Computed values

Cu3Au-type Ag3Au
functional: EAM (force field)
remark: without LO-TO splitting
highest-frequency Γ mode without LO–TO splitting: 172 1/cm

monoclinic AsMoP (No. 8), under uniaxial strain of +0.8% in the [100] direction
functional: SevenNet-0 (machine-learned potential)
average volume per atom: 15.9 A^3/atom

hexagonal ClPW (No. 187), at a pressure of 1 GPa
functional: LDA (VWN)
DOS within ~0.2 eV of EF: 0.644 states/eV per atom

SnGeSb2Te5 (Cm)
functional: PBEsol
lattice parameter along the a axis: 13.48 Å
unit cell dimension b: 6.101 Å
cell parameter along the c axis: 9.489 Å
crystallographic density Dx: 6.372 g/cc
mean nearest-neighbor separation: 2.904 Å
β (conventional cell): 134.2 deg
experiment: SnGeSb2Te5 (trigonal, P-3m1): density = 6.46 g/cm³ (X-ray density)

wurtzite CSi, -1.5% equibiaxial strain in (10-10)
functional: Vashishta (force field)
E(ε) − E(0): 6.304 meV/atom
mean in-plane stress σ∥ (positive = tensile): -6.705 GPa

cubic Cs2I6LiSb (No. 225), -0.75% equibiaxial strain in (001)
functional: PBE+D4
remark: doubtful
hole effective mass (harmonic mean over directions): 0.902 mₑ

monoclinic Mo2Si10W3 (No. 12)
functional: PBEsol
lattice parameter along the a axis: 12.38 Å
unit cell dimension b: 3.200 Å
cell parameter along the c axis: 10.10 Å
crystallographic density Dx: 8.498 g/cc
mean nearest-neighbor separation: 2.591 Å
β (conventional cell): 90.13 deg

hexagonal C2Mo (No. 180)
functional: AM05
average volume per atom: 8.5 A^3/atom

trigonal NbS6Sn2 (No. 164), at a pressure of 4 GPa
functional: rVV10
remark: without LO-TO splitting
highest-frequency Γ mode without LO–TO splitting: 365 1/cm

rhombohedral Si2TaTi (No. 166), -2% equibiaxial strain in (0001)
functional: PBE
calculated bandgap: 0.00 eV

tetragonal GeSi14Sn (No. 111), +0.8% equibiaxial strain in (001)
functional: PET-OMat-S (machine-learned potential)
E(ε) − E(0): 1.235 meV/atom
mean in-plane stress σ∥ (positive = tensile): 1.145 GPa

tetragonal H2RbTl (No. 123)
functional: PBE
Debye temperature ΘD from the average sound velocity: 133.1 K

trigonal CoFeMn (No. 156)
functional: PBEsol
remark: doubtful
crystallographic density Dx: 9.345 g/cc
mean nearest-neighbor separation: 2.402 Å
lattice parameter along the a axis: 2.420 Å
cell parameter along the c axis: 5.948 Å
⟨d⟩ from the Mn site to its 12 NNs: 2.416 Å

Pb3Zr3In2N2 (P-4m2)
functional: PET-MAD-S 1.6 (machine-learned potential)
formation energy: -0.34 eV atom⁻¹

monoclinic CuNiTi2 (No. 11)
functional: EAM (force field)
remark: without LO-TO splitting
highest-frequency Γ mode without LO–TO splitting: 279 1/cm

CoAg3 (P-6m2), +1% biaxial strain in the (0001) plane
functional: MACE-MPA-0 (machine-learned potential)
average volume per atom: 16.6 A^3/atom

AgAlCr4S8 (F-43m)
functional: PBE
calculated bandgap: 0.35 eV

MAX-phase AlNTi2, -1% equibiaxial strain in (10-10)
functional: PBE
DOS within ~0.2 eV of EF: 0.459 states/eV per atom

tetragonal CuPtTi2 (No. 123)
functional: r²SCAN+SOC
remark: doubtful
average vF: 2.534 10⁵ m/s

trigonal GaInN2 (No. 156), under uniaxial strain of -0.75% in the [1-100] direction
functional: GFN1-xTB (tight binding)
average volume per atom: 14.9 A^3/atom

GeZnO2 (R-3m)
functional: PBE0
calculated bandgap: 1.87 eV

monoclinic GeNi3Pt3Si2 (No. 6)
functional: WC
remark: doubtful: it includes the strain energy of another functional's geometry
formation energy: -0.54 eV atom⁻¹

trigonal CoNiRuSi6 (No. 156), +1% equibiaxial strain in (0001)
functional: MACE-MPA-0 (machine-learned potential)
E(ε) − E(0): 1.643 meV/atom
mean in-plane stress σ∥ (positive = tensile): 1.899 GPa

MoNbSe2Te2, two-dimensional (2D) nanosheet
functional: PET-OMat-S (machine-learned potential)
formation energy: -0.56 eV atom⁻¹

β-N4Si3
functional: PBEsol
hole effective mass (harmonic mean over directions): 1.003 mₑ

InSbSeTe2 (Imm2)
functional: LAK
DOS within ~0.2 eV of EF: 0.360 states/eV per atom

LuNi2 Laves phase, under uniaxial strain of +1.6% in the [001] direction
functional: PW91
DOS within ~0.2 eV of EF: 0.678 states/eV per atom

trigonal Se (No. 152), -3% equibiaxial strain in (0001)
functional: r²SCAN+rVV10
CBM effective mass: 0.16 mₑ

tetragonal CoFe2Pd (No. 123)
functional: MACE-MPA-0 (machine-learned potential)
isotropic shear modulus μ (Hill approximation): 74.20 GPa
Hill-averaged Young's modulus: 195.1 GPa
elastic tensor component C11: 258.3 GPa
elastic tensor component C12: 101.4 GPa
elastic tensor component C13: 159.1 GPa
elastic tensor component C33: 229.5 GPa

cubic perovskite AlLaO3, +1% equibiaxial strain in (001)
functional: GW (G0W0@PBE)
calculated Eg^dir: 4.775 eV
experiment: unstrained AlLaO3 (perovskite, R-3c): band gap = 5.6 eV

trigonal SSeZr (No. 156)
functional: HSE06@PBE
calculated Eg^dir: 2.279 eV

Bi2Sb2S3Te3 (Cm)
functional: LAK
remark: doubtful: it includes the strain energy of another functional's geometry
formation energy: -0.10 eV atom⁻¹